DFT (r2SCAN) predicts that tetragonal VPt8 (space group I4/mmm, no. 139) has a V 3d electron count per atom (filled states) of 3.7, an E_F-referenced center of mass of the occupied V 3d partial DOS of -2.89 eV, a Pt 5d electron count per atom (filled states) of 8.9 and an E_F-referenced center of mass of the occupied Pt 5d partial DOS of -3.72 eV. DFT (r2SCAN) predicts that Pd4AuSb (space group C2/m) has a Pd 4d electron count per atom (filled states) of 9.4, an E_F-referenced center of mass of the occupied Pd 4d partial DOS of -2.67 eV, an Au 5d electron count per atom (filled states) of 9.7, an E_F-referenced center of mass of the occupied Au 5d partial DOS of -4.52 eV, a Sb 5s electron count per atom (filled states) of 1.6 and an E_F-referenced center of mass of the occupied Sb 5s partial DOS of -10.16 eV. r2SCAN+rVV10 gives monoclinic PdV2Se2S4 (space group C2/m, no. 12) a S 3p electron count per atom (filled states) of 4.4 and an E_F-referenced center of mass of the occupied S 3p partial DOS of -3.59 eV. DFT (r2SCAN) gives orthorhombic ScPt (space group Pnma, no. 62) a Sc 3d electron count per atom (filled states) of 1.8, an E_F-referenced center of mass of the occupied Sc 3d partial DOS of -2.63 eV, a Pt 5d electron count per atom (filled states) of 9.0 and an E_F-referenced center of mass of the occupied Pt 5d partial DOS of -3.65 eV. DFT (r2SCAN) predicts that rhombohedral Y2Ni16Zn (space group R3m, no. 160) has an Y 4d electron count per atom (filled states) of 2.3, an E_F-referenced center of mass of the occupied Y 4d partial DOS of -2.88 eV, a Ni 3d electron count per atom (filled states) of 8.9, an E_F-referenced center of mass of the occupied Ni 3d partial DOS of -2.10 eV, a Zn 3d electron count per atom (filled states) of 10 and an E_F-referenced center of mass of the occupied Zn 3d partial DOS of -7.48 eV. r2SCAN+rVV10 gives tetragonal CsHgBr2 (space group I-42m, no. 121) a Cs 5p electron count per atom (filled states) of 6.0, a DOS-weighted average of E − E_VBM over occupied Cs 5p states of -7.64 eV, a Hg 5d electron count per atom (filled states) of 10, a DOS-weighted average of E − E_VBM over occupied Hg 5d states of -6.25 eV, a Br 4p electron count per atom (filled states) of 5.7 and a DOS-weighted average of E − E_VBM over occupied Br 4p states of -2.03 eV. r2SCAN+rVV10 gives KAg2AmTe4 (space group I4mm) a K 3p electron count per atom (filled states) of 6.0, an E_F-referenced center of mass of the occupied K 3p partial DOS of -14.39 eV, an Ag 4d electron count per atom (filled states) of 9.9, an E_F-referenced center of mass of the occupied Ag 4d partial DOS of -4.50 eV, an Am 6d electron count per atom (filled states) of 2.0 and an Am 5f electron count per atom (filled states) of 6.7. r2SCAN+rVV10 gives NaICl6 (space group C2/c) an I 5p electron count per atom (filled states) of 3.3, a Cl 3p electron count per atom (filled states) of 5.4 and a DOS-weighted average of E − E_VBM over occupied Cl 3p states of -1.61 eV.